| formula | case | functional | remark | result |
|---|---|---|---|---|
| In2O3 (amorphous) | In atom (bonded to 5 O and 1 H; to 6 O without the defect; 2.25 Å from the defect) at an O vacancy holding two H (charge +2; as one H on metal and a hydroxyl; the missing O was bonded to 4 In; nearest metals In at 2.0 Å, In at 2.3 Å, In at 2.4 Å, In at 3.0 Å and In at 3.7 Å) | HSE06 on r²SCAN geometries | such values missed their lab check, which had only other elements; a learned potential made the glass; the sign means little, as η is near 1 | quadrupole coupling C_Q of ¹¹⁵In -274 MHz |
| third intermediate in the aqueous cleavage of the Si-N bond of Si(NH2)2-NH in the ring Si(NH2)2NH(SiH2NH)2 (a cluster model of silicon nitride) by F⁻ | 3 further explicit waters, etchant at 1 mol/L, associative path; at this point: adduct | B3LYP-D4/C-PCM | - | Si-N distance (bond to the leaving group) 2.041 Å; Si-F distance (new bond) 1.733 Å; angle between the new bond and the bond to the leaving group 177 degrees |